Calculated properties

[r²SCAN with half a core hole] amorphous Ga-Zn-O with Ga:Zn = 2:1, mean spectrum of 8 random O atoms, undefected host, quenched structure no. 3, broadening width 1 eV, energies corrected to reproduce the experimental peak in ZnO (remark: not checked against measurements; a learned potential made the glass): absorption cross-section at the only O K-edge peak = 1.12 Mb
[r²SCAN with half a core hole] amorphous InGaZnO4 generated with a cooling rate of 3 K/ps, O atom (of a hydroxyl; neighbours Ga at 1.84 Å (which has 4 O), Zn at 2.02 Å (5 O); H at 0.983 Å; 0.98 Å from the defect) at interstitial H (charge +1; as a hydroxyl; nearest metals Ga at 2.4 Å, Zn at 2.5 Å, In at 2.9 Å, Zn at 3.0 Å and Ga at 3.3 Å), 1 eV broadening, energies calibrated against the measured ZnO peak (remark: not checked against measurements; a learned potential made the glass): O K-edge absorption cross section at the 1st of 4 peaks = 1.06 Mb, absolute height of the 2nd of 4 peaks in the oxygen K-edge absorption spectrum = 1.08 Mb, photoabsorption cross-section σ at the 3rd of 4 O K-edge peaks = 1.09 Mb, O K-edge absorption cross section at the 4th of 4 peaks = 0.71 Mb
[LAK with a full core hole on r²SCAN geometries] amorphous Ga-Zn-O with Ga:Zn = 1:5, O atom (neighbours Ga at 1.82 Å (which has 4 O), Zn at 1.93 Å (4 O), Zn at 1.96 Å (3 O); 2.5 Å from the defect) at an O vacancy (charge 0; the missing O was bonded to 1 Ga and 3 Zn; nearest metals Zn at 1.5 Å, Zn at 1.6 Å, Zn at 1.6 Å, Ga at 2.6 Å and Zn at 3.2 Å), 1 eV broadening, energies calibrated against the measured ZnO peak (remark: not checked against measurements; a learned potential made the glass): O K-edge absorption cross section at the 1st of 4 peaks = 0.76 Mb, absolute height of the 2nd of 4 peaks in the oxygen K-edge absorption spectrum = 0.80 Mb, photoabsorption cross-section σ at the 3rd of 4 O K-edge peaks = 0.46 Mb, O K-edge absorption cross section at the 4th of 4 peaks = 0.42 Mb
[r²SCAN with half a core hole] In-Ga-Zn oxide (amorphous, 1:3:2 metal atomic ratio), O atom (of a hydroxyl; neighbours Ga at 1.91 Å (which has 5 O), Zn at 2.07 Å (5 O); H at 0.971 Å; 0.97 Å from the defect) at interstitial H (charge +1; as a hydroxyl; nearest metals Ga at 2.3 Å, Ga at 2.4 Å, Zn at 2.5 Å, Zn at 2.9 Å and Ga at 3.1 Å), 1 eV broadening, energies calibrated against the measured ZnO peak (remark: not checked against measurements; a learned potential made the glass; includes a lasting rearrangement of the glass): O K-edge absorption cross section at the 1st of 3 peaks = 1.31 Mb, absolute height of the 2nd of 3 peaks in the oxygen K-edge absorption spectrum = 1.06 Mb, photoabsorption cross-section σ at the 3rd of 3 O K-edge peaks = 1.13 Mb
[LAK with a full core hole on r²SCAN geometries] amorphous Ga-Zn-O with Ga:Zn = 1:1, O atom (neighbours Ga at 1.84 Å (which has 4 O), Ga at 1.86 Å (4 O), Zn at 1.95 Å (4 O)), undefected host, quenched structure no. 6, broadening width 1 eV, energies corrected to reproduce the experimental peak in ZnO (remark: not checked against measurements; a learned potential made the glass): O K-edge absorption cross section at the 1st of 2 peaks = 1.23 Mb, absolute height of the 2nd of 2 peaks in the oxygen K-edge absorption spectrum = 0.37 Mb
[r²SCAN with half a core hole] Ga2O3 in the amorphous phase, O atom (neighbours Ga at 1.85 Å (which has 4 O), Ga at 1.88 Å (4 O), Ga at 1.92 Å (5 O)), undefected host, quenched structure no. 8, broadening width 1 eV, energies corrected to reproduce the experimental peak in ZnO (remark: not checked against measurements; a learned potential made the glass): O K-edge absorption cross section at the 1st of 3 peaks = 1.16 Mb, absolute height of the 2nd of 3 peaks in the oxygen K-edge absorption spectrum = 1.38 Mb, photoabsorption cross-section σ at the 3rd of 3 O K-edge peaks = 0.39 Mb
[r²SCAN with half a core hole] amorphous In-Ga-Zn oxide (In:Ga:Zn = 2:2:1), O atom (of a hydroxyl; neighbours Ga at 1.83 Å (which has 4 O), In at 2.18 Å (5 O); H at 0.986 Å; 0.99 Å from the defect) at interstitial H (charge +1; as a hydroxyl; nearest metals Ga at 2.3 Å, Ga at 2.5 Å, Zn at 2.6 Å, In at 2.7 Å and Zn at 3.2 Å), 1 eV broadening, energy scale calibrated to ZnO's measured peak (remark: not checked against measurements; a learned potential made the glass): O K-edge absorption cross section at the 1st of 2 peaks = 0.48 Mb, absolute height of the 2nd of 2 peaks in the oxygen K-edge absorption spectrum = 1.53 Mb
[r²SCAN with half a core hole] amorphous In-Ga oxide (In:Ga = 2:1), O atom (of a hydroxyl; neighbours In at 2.09 Å (which has 7 O), In at 2.19 Å (6 O), In at 2.36 Å (6 O); H at 1.006 Å; 1.01 Å from the defect) at interstitial H (charge +1; as a hydroxyl; nearest metals In at 2.3 Å, In at 2.5 Å, In at 2.8 Å, In at 2.8 Å and In at 2.8 Å), 1 eV broadening, energy scale calibrated to ZnO's measured peak (remark: not checked against measurements; a learned potential made the glass): O K-edge absorption cross section at the 1st of 2 peaks = 0.67 Mb, absolute height of the 2nd of 2 peaks in the oxygen K-edge absorption spectrum = 1.56 Mb
[LAK with a full core hole on r²SCAN geometries] amorphous In-Zn-O with In:Zn = 5:1, O atom (neighbours In at 2.12 Å (which has 6 O), In at 2.19 Å (5 O), In at 2.27 Å (6 O)), undefected host, quenched structure no. 4, broadening width 1 eV, energies corrected to reproduce the experimental peak in ZnO (remark: not checked against measurements; a learned potential made the glass): O K-edge absorption cross section at the 1st of 3 peaks = 0.86 Mb, absolute height of the 2nd of 3 peaks in the oxygen K-edge absorption spectrum = 0.98 Mb, photoabsorption cross-section σ at the 3rd of 3 O K-edge peaks = 0.28 Mb
[LAK with a full core hole on r²SCAN geometries] amorphous In-Zn-O with In:Zn = 1:2, O atom (of a hydroxyl; neighbours Zn at 1.92 Å (which has 4 O), Zn at 2.02 Å (4 O), In at 2.34 Å (6 O); H at 1.031 Å; 1.03 Å from the defect) at interstitial H (charge +1; as a hydroxyl; nearest metals Zn at 2.3 Å, Zn at 2.4 Å, Zn at 2.5 Å, In at 2.6 Å and Zn at 2.7 Å), 1 eV broadening, energies calibrated against the measured ZnO peak (remark: not checked against measurements; a learned potential made the glass; includes a lasting rearrangement of the glass): O K-edge absorption cross section at the 1st of 2 peaks = 0.98 Mb, absolute height of the 2nd of 2 peaks in the oxygen K-edge absorption spectrum = 1.24 Mb
[LAK with a full core hole on r²SCAN geometries] amorphous In-Ga-O with In:Ga = 1:5, O atom (of a hydroxyl; neighbours Ga at 2.00 Å (which has 5 O), In at 2.22 Å (6 O), In at 2.32 Å (5 O); H at 0.991 Å; 0.99 Å from the defect) at interstitial H (charge +1; as a hydroxyl; nearest metals Ga at 2.5 Å, Ga at 2.6 Å, In at 2.8 Å, Ga at 2.8 Å and In at 2.9 Å), 1 eV broadening, energies calibrated against the measured ZnO peak (remark: not checked against measurements; a learned potential made the glass): O K-edge absorption cross section at the 1st of 2 peaks = 1.17 Mb, absolute height of the 2nd of 2 peaks in the oxygen K-edge absorption spectrum = 1.30 Mb
[LAK with a full core hole on r²SCAN geometries] In-Ga-Zn oxide (amorphous, 1:4:1 metal atomic ratio), O atom (neighbours Ga at 1.82 Å (which has 3 O), Ga at 1.84 Å (4 O); 2.78 Å from the defect) at an O vacancy (charge 0; the missing O was bonded to 1 In and 2 Ga; nearest metals Ga at 1.6 Å, Ga at 1.7 Å, In at 2.0 Å, Ga at 3.0 Å and Ga at 3.3 Å), 1 eV broadening, energies calibrated against the measured ZnO peak (remark: not checked against measurements; a learned potential made the glass): O K-edge absorption cross section at the 1st of 5 peaks = 0.62 Mb, absolute height of the 2nd of 5 peaks in the oxygen K-edge absorption spectrum = 0.87 Mb, photoabsorption cross-section σ at the 3rd of 5 O K-edge peaks = 1.00 Mb, O K-edge absorption cross section at the 4th of 5 peaks = 0.48 Mb, O K-edge absorption cross section at the 5th of 5 peaks = 0.38 Mb
[r²SCAN with a full core hole] amorphous Ga-Zn oxide (Ga:Zn = 1:2), mean spectrum of 8 random O atoms, defect-free, quenched sample 7, 1 eV broadening, energy scale calibrated to ZnO's measured peak (remark: not checked against measurements; a learned potential made the glass): absorption cross-section at the only O K-edge peak = 1.05 Mb